{"formula": "LaGdNi₄Ga₂", "sg": "P6̄m2, no. 187", "xc": "DFT-PBEsol", "softest optical mode frequency at q = 0 (negative if unstable) [1/cm]": 60.12}
{"formula": "ordered In₀.₆Ga₀.₄N", "sg": "I4̄m2, no. 119", "xc": "MACE-MPA-0 (machine-learned potential)", "softest optical mode frequency at q = 0 (negative if unstable) [1/cm]": 76.73}
{"formula": "LaInSe₂", "sg": "R3m, no. 160", "xc": "PET-OMAD-S (machine-learned potential)", "softest optical mode frequency at q = 0 (negative if unstable) [1/cm]": 45.37}
{"formula": "Al₅PBi₂Sb₂", "sg": "I4̄m2, no. 119", "xc": "MACE-MPA-0 (machine-learned potential)", "softest optical mode frequency at q = 0 (negative if unstable) [1/cm]": 43.01}
{"formula": "Ac₂SeTeH₂", "sg": "P3̄m1, no. 164", "xc": "SevenNet-l3i5 (machine-learned potential)", "softest optical mode frequency at q = 0 (negative if unstable) [1/cm]": 54.57}
{"formula": "CoB", "sg": "P63/mmc", "xc": "DFT-r2SCAN", "softest optical mode frequency at q = 0 (negative if unstable) [1/cm]": 278.3}
{"formula": "Ti2Ta5", "sg": "R-3m", "xc": "MACE-MPA-0 (machine-learned potential)", "softest optical mode frequency at q = 0 (negative if unstable) [1/cm]": 38.74}
{"formula": "Cd4Zn2S3Se3", "sg": "C2/m", "xc": "SevenNet-l3i5 (machine-learned potential)", "softest optical mode frequency at q = 0 (negative if unstable) [1/cm]": -62.64}
{"formula": "CoNiS₃", "sg": "R3̄, no. 148", "xc": "DFT-PBEsol", "softest optical mode frequency at q = 0 (negative if unstable) [1/cm]": 170.8}
{"formula": "ordered LaPdAl₀.₅In₀.₅Ga₂", "sg": "Pmm2, no. 25", "xc": "DFT-HSE06", "softest optical mode frequency at q = 0 (negative if unstable) [1/cm]": 55.96}
{"formula": "ordered Ta₀.₂Nb₀.₈", "sg": "C2/m, no. 12", "xc": "DFT-PBEsol", "softest optical mode frequency at q = 0 (negative if unstable) [1/cm]": 80.61}
{"formula": "Sr₅Ag", "sg": "P4/mmm, no. 123", "xc": "DFT-PBEsol", "softest optical mode frequency at q = 0 (negative if unstable) [1/cm]": 35.69}
{"formula": "C₅H₆O₂", "sg": "P2₁/c, no. 14", "case": "at 3 GPa", "xc": "PET-OMAD-S+D3(BJ) (machine-learned potential)", "softest optical mode frequency at q = 0 (negative if unstable) [1/cm]": 55.65}
{"formula": "W₂GaC", "sg": "P6₃/mmc, no. 194", "xc": "PET-OMAD-S (machine-learned potential)", "softest optical mode frequency at q = 0 (negative if unstable) [1/cm]": 55.33}
{"formula": "ScTaRu", "sg": "Pmmm, no. 47", "xc": "PET-OMat-S (machine-learned potential)", "softest optical mode frequency at q = 0 (negative if unstable) [1/cm]": 75.20}
{"formula": "Nb4Li3", "sg": "P6/mmm", "xc": "DFT-HSE06", "softest optical mode frequency at q = 0 (negative if unstable) [1/cm]": -132.2}
{"formula": "Sc2In2GaN5", "sg": "R3m", "xc": "PET-OMat-S (machine-learned potential)", "softest optical mode frequency at q = 0 (negative if unstable) [1/cm]": 69.09}
{"formula": "PrMnTiSn2", "sg": "I-4m2", "xc": "MACE-MPA-0 (machine-learned potential)", "softest optical mode frequency at q = 0 (negative if unstable) [1/cm]": 72.72}
{"formula": "TaPt₇", "sg": "I4/mmm, no. 139", "xc": "EAM (force field)", "softest optical mode frequency at q = 0 (negative if unstable) [1/cm]": 66.47}
{"formula": "ordered Cd₀.₇₅Zn₀.₂₅Se₀.₅Te₀.₅", "sg": "R3m, no. 160", "xc": "PET-OMat-S (machine-learned potential)", "softest optical mode frequency at q = 0 (negative if unstable) [1/cm]": 25.91}
{"formula": "HgGaSbSe", "sg": "R3m", "xc": "SG4", "softest optical mode frequency at q = 0 (negative if unstable) [1/cm]": 26.65}
{"formula": "IrPtCuAl₆", "sg": "P4mm, no. 99", "xc": "MACE-MPA-0 (machine-learned potential)", "softest optical mode frequency at q = 0 (negative if unstable) [1/cm]": 65.77}
{"formula": "TiRu₆Al₅", "sg": "Cmmm, no. 65", "xc": "PET-OMat-S (machine-learned potential)", "softest optical mode frequency at q = 0 (negative if unstable) [1/cm]": 96.39}
{"formula": "SrFe2O4", "sg": "Imma", "xc": "DFT-PBEsol", "softest optical mode frequency at q = 0 (negative if unstable) [1/cm]": -189.3}
{"formula": "Ti2Co3Ag2", "sg": "R3m", "xc": "SevenNet-l3i5 (machine-learned potential)", "softest optical mode frequency at q = 0 (negative if unstable) [1/cm]": 35.13}
{"formula": "CO₂", "sg": "P4₂/mnm, no. 136", "xc": "HSE06+D3", "softest optical mode frequency at q = 0 (negative if unstable) [1/cm]": 87.34}
{"formula": "Ag₁₅P₄S₁₆Cl₃", "sg": "I4̄3d, no. 220", "case": "+3% biaxial strain in the (110) plane", "xc": "DFT-PBEsol", "softest optical mode frequency at q = 0 (negative if unstable) [1/cm]": 21.54}
{"formula": "CsMg3ZnBiAs2", "sg": "Pmm2", "xc": "PET-OMat-S (machine-learned potential)", "softest optical mode frequency at q = 0 (negative if unstable) [1/cm]": 26.64}
{"formula": "MnFe₂PdCo₂", "sg": "P4mm, no. 99", "xc": "MACE-MPA-0 (machine-learned potential)", "softest optical mode frequency at q = 0 (negative if unstable) [1/cm]": 103.4}
{"formula": "C₁₈H₁₀F₂N₂O₄", "sg": "P2₁/c, no. 14", "xc": "rVV10", "softest optical mode frequency at q = 0 (negative if unstable) [1/cm]": 29.64}
{"formula": "HfGeO₄", "sg": "I4̄m2, no. 119", "xc": "AM05", "softest optical mode frequency at q = 0 (negative if unstable) [1/cm]": 145.9}
{"formula": "Zr₂MnIr₂RhAl₂", "sg": "P4̄m2, no. 115", "xc": "DFT-HSE06", "softest optical mode frequency at q = 0 (negative if unstable) [1/cm]": 119.5}